gallium antimonide (GaSb), (110) slab, about 9 Å thick, with As for the outermost Sb by HSE06@PBE -> conduction band minimum below the vacuum level 4.02 eV
Pb<sub>3</sub>Se<sub>2</sub>Te(110) surface (I4/mmm, #139), 9.3 Å film by GGA-PBE -> conduction band minimum below the vacuum level 3.77 eV
YScN<sub>2</sub>(110) surface (P4/mmm, #123), 21.3 Å film by HSE -> conduction band minimum below the vacuum level 2.76 eV
TaNbAs<sub>2</sub>(010) surface (Imm2, #44), 3.4 Å film by LAK -> conduction band minimum below the vacuum level 4.86 eV